{"formula": "AgCdInS₃", "sg": "Cm", "case": "(0 1 0) slab, terminated by AgCdInS₃ over AgCdInS₃, from the bulk band edges", "xc": "hybrid DFT (HSE06)", "VBM depth below vacuum [eV]": 6.08}